Simulation summary

Calculations on the intrinsic stacking fault (ISF) on (111) in Pt (Fm-3m) (normal strain of −3% across the plane (negative = compressive), σ_⊥ held at the resulting value and its work included) with r2SCAN meta-GGA (remark: rough) yield an expansion normal to the fault of 0.07 Å.